Simulation summary

compound; case; method; remark; ⁷¹Ga quadrupole coupling constant (C_Q) [MHz]
InGaZnO4 in the amorphous state; "Ga atom (bonded to 4 O; 3.67 Å from the defect) at interstitial H (charge -1; as H on metal; nearest metals Zn at 1.7 Å, In at 1.9 Å, Zn at 2.7 Å, In at 2.9 Å and Ga at 3.3 Å)"; LAK on r2SCAN geometries; "such values missed their lab check; a learned potential made the glass; usually not the lowest form at this charge; includes a lasting rearrangement of the glass"; 24.1